DFT results

formula, case, method, remark, shortest bond from adsorbate O to surface As [Å], largest change in oxygen-hydrogen bond length on adsorption [Å]
OH on a GaAs(100)-(2×2) surface terminated by As-S heterodimers, "molecular adsorption, coverage 0.78 nm⁻²", r²SCAN+rVV10, "a self-trapped state could be lower; the gap nearly closes, so it's sensitive to the cell and method; a bond of the surface opens", 1.87, -0.009